Calculated properties

According to DFT (r2SCAN), a neutral Mg vacancy in Mg2CrTaN4 (P2/m) (site 1e at 0.5 0.5 0, Mg-rich) has a unrelaxed formation energy of 5.38 eV and a change of net moment of 0.1 μB.
According to DFT (r2SCAN), a neutral Sn vacancy in Sn10Y11 (I4/mmm, No. 139) (Sn-rich environment, lattice site 8h, frac. coords 0.37 0.37 0) has a unrelaxed formation energy of 1.08 eV.
At the DFT (r2SCAN) level, a neutral Ni vacancy in nickel monoboride (NiB) (Cmcm, No. 63) (Ni-rich limit) shows a unrelaxed formation energy of 1.94 eV and a change of net moment of 0.0 μB.
At the DFT (r2SCAN) level, a neutral Se vacancy in Cu2Bi2O2SeS (P4mm, No. 99) (Se-rich limit) shows a unrelaxed formation energy of 3.09 eV and a change of net moment of 0.0 μB.
According to DFT (r2SCAN), a neutral S vacancy in SnAg2BaS4 (I222, No. 23) (S-rich limit) has a unrelaxed formation energy of 2.60 eV and a change of net moment of 0.0 μB.
According to DFT (r2SCAN), a neutral Pd vacancy in Pd4Zr3 (R-3, No. 148) (under Pd-rich growth conditions, 3a site at x = 0, y = 0, z = 0) has a unrelaxed formation energy of 1.64 eV and a change of net moment of 0.0 μB.
According to DFT (r2SCAN), a neutral Ca vacancy in NiCaGe2 (Cmcm, No. 63) (Ca-rich limit) has a unrelaxed formation energy of 3.60 eV and a change of net moment of 0.0 μB.
According to DFT (r2SCAN), a neutral Zn vacancy in RbZnBe3F9 (P-6c2) (Zn-rich) has a unrelaxed formation energy of 10.96 eV and a change of net moment of 2 μB.
According to DFT (r2SCAN), a neutral Cd vacancy in Cd2GeP4 (Pnma, No. 62) (Cd-rich limit) has a unrelaxed formation energy of 2.24 eV and a change of net moment of 0.0 μB.
At the r2SCAN+U level, a neutral Te vacancy in CrLaTeO6 (P-31c, No. 163) (Te-rich limit) shows a unrelaxed formation energy of 12.77 eV and a change of net moment of 2 μB.
According to DFT (r2SCAN), a neutral Mo vacancy in B19 RhMo (Mo-rich limit) has a unrelaxed formation energy of 2.88 eV and a change of net moment of 0.0 μB.
According to r2SCAN+rVV10, a neutral Te vacancy in tetradymite-type Sb2Te2Se (Te-rich limit) has a unrelaxed formation energy of 1.89 eV and a change of net moment of 0.0 μB.
According to DFT (r2SCAN), a neutral O vacancy in γ-barium metaphosphate (lattice site 4e, (x, y, z) = (0.29, 0.03, 0.82), at the O-rich chemical potential) has a unrelaxed formation energy of 4.60 eV and a change of net moment of 0.0 μB.
According to DFT (r2SCAN), a neutral La vacancy in In4NiLa (Cmcm, No. 63) (La-rich limit) has a unrelaxed formation energy of 3.39 eV and a change of net moment of 0.0 μB.
At the DFT (r2SCAN) level, a neutral Sr vacancy in PdSrF4 (I4/mcm, No. 140) (Sr-rich limit) shows a unrelaxed formation energy of 11.37 eV.
According to DFT (r2SCAN), a neutral Al vacancy in ordered Ga0.5Al1.5O3 (R-3, No. 148) (Al-rich growth conditions, 6c site at fractional coordinates (0, 0, 0.43)) has a unrelaxed formation energy of 14.27 eV and a change of net moment of 3 μB.